| crystal | system | method | remark | result |
|---|---|---|---|---|
| amorphous SiO2 with 4.1 OH per nm² | reaction Ru(dmbd)(CO)3 → Ru(dmbd)(CO)2* + CO (Ru(dmbd)(CO)3 = tricarbonyl(2,3-dimethylbutadiene)ruthenium) at a full inhibitor layer of butylphosphonic acid (bound by BuPO3H2 + OH* → PC4H10O3* + H2O; 3.4 per nm²), less one molecule per cell,, 1.45 nm² cell, gas at 10 Pa | transition-state theory on ωB97M-V//r2SCAN+rVV10 | not checked against measurements; a spectator ligand has slipped on or left its metal; from a constrained structure, not a true saddle; one patch of a glass that a learned potential made; the constraint may raise the top; the slab has a lower form; the true top may be higher; with estimated vibrations | log10 of the site-normalised net rate (s⁻¹) at 150 °C, parallel reactions not considered -22.2; log10 of the site-normalised net rate (s⁻¹) at 250 °C, parallel reactions not considered -18.1; log10 of the site-normalised net rate (s⁻¹) at 350 °C, parallel reactions not considered -15.3 |
| a-Si3N4 with 4.3 NH2/nm² and 4.3 NH/nm² | reaction C2H7ClNSi* + H* → C2H8ClNSi at a full inhibitor layer of dichlorodimethylsilane (bound by SiMe2Cl2 + H* → SiC2H6Cl* + HCl; 2.6 per nm²), 1.16 nm² cell | transition-state theory on HSE06-D3(BJ)//r2SCAN+rVV10 | r2SCAN+rVV10 missed its lab check on layers' densities and losses; its edge-sharing tetrahedra may be unusually reactive; one patch of a glass that a learned potential made; the adsorbed product is no minimum; the loss may only thin the layer; the products lie above the transition state; the slab has a lower form | log10 of the site-normalised net rate (s⁻¹) at 150 °C, parallel reactions not considered -23.8; log10 of the site-normalised net rate (s⁻¹) at 250 °C, parallel reactions not considered -15.6; log10 of the site-normalised net rate (s⁻¹) at 350 °C, parallel reactions not considered -10.1; log10 of the site-normalised net rate (s⁻¹) at 450 °C, parallel reactions not considered -6.1 |